Q: What does GGA-PBEsol give for Co6ZrP4 in P-6m2, hexagonal ((10-10) in-plane biaxial strain of +1.2%)?
A: The cell volume per atom is 11.3 A^3/atom.

Task: estimate the PBEsol+SOC result for CrAsSe in Pca21, orthorhombic (magnetic configuration: parallel).
Answer: net spin moment 1.00 Bohr magnetons per atom

Task: estimate the GGA-PBEsol result for AgCo7 in P-6m2, hexagonal.
Answer: net spin moment 1.41 Bohr magnetons per atom

Task: estimate the rev-vdW-DF2 result for Al4Ga4Te3SeS4 in P3m1, trigonal (uniaxial [11-20] strain of -4.5%) (remark: doubtful).
Answer: conduction-band effective mass 0.49 m_e